YTi4N6 (Cmcm, No. 63)
functional: r²SCAN
mass per unit volume: 5.24 g/cc
formation energy with respect to competing phases: -27 meV/atom
cohesive energy per atom: 6.52 eV per atom
electronic density of states at the Fermi level N(EF): 0.16 per eV per atom

B3NO6 (C2)
functional: r²SCAN
mass per unit volume: 1.11 g/cc
formation energy with respect to competing phases: 75 meV/atom
cohesive energy per atom: 5.91 eV per atom